Computed values

Q: What does GGA-PBEsol give for Au$_{2}$Ca (Imma) (remark: not checked against measurements)?
A: The (ρ₀λ)_a, constant mean free path is 12.2 ×10⁻¹⁶ Ω m², the ρ₀λ product along b (constant mean free path approximation) is 20.5 ×10⁻¹⁶ Ω m², the product of bulk resistivity and electron mean free path for current along c, with constant mean free path is 15.4 ×10⁻¹⁶ Ω m² and the orientation-averaged ρ₀λ figure of merit in the constant-mean-free-path approximation is 15.3 ×10⁻¹⁶ Ω m².

Q: What does HSE give for Nb$_{5}$B$_{6}$ (Cmmm) (in the setting with a < b) (remark: not checked against measurements)?
A: The (ρ₀λ)_a, constant mean free path is 12.0 ×10⁻¹⁶ Ω m², the ρ₀λ product along b (constant mean free path approximation) is 12.9 ×10⁻¹⁶ Ω m², the product of bulk resistivity and electron mean free path for current along c, with constant mean free path is 14.1 ×10⁻¹⁶ Ω m² and the orientation-averaged ρ₀λ figure of merit in the constant-mean-free-path approximation is 12.9 ×10⁻¹⁶ Ω m².

Q: What does RPBE give for IrTa (Pmma) (remark: not checked against measurements; the lattice has imaginary phonons at 295 K in one or more functionals)?
A: The (ρ₀λ)_a, constant mean free path is 11.8 ×10⁻¹⁶ Ω m², the ρ₀λ product along b (constant mean free path approximation) is 6.73 ×10⁻¹⁶ Ω m², the product of bulk resistivity and electron mean free path for current along c, with constant mean free path is 10.2 ×10⁻¹⁶ Ω m² and the orientation-averaged ρ₀λ figure of merit in the constant-mean-free-path approximation is 9.06 ×10⁻¹⁶ Ω m².

Task: estimate the TASK result for Co$_{2}$MoB$_{4}$ (Immm) (remark: not checked against measurements).
Answer: (ρ₀λ)_a, constant mean free path 13.8 ×10⁻¹⁶ Ω m², ρ₀λ product along b (constant mean free path approximation) 11.5 ×10⁻¹⁶ Ω m², product of bulk resistivity and electron mean free path for current along c, with constant mean free path 21.7 ×10⁻¹⁶ Ω m² and orientation-averaged ρ₀λ figure of merit in the constant-mean-free-path approximation 14.6 ×10⁻¹⁶ Ω m²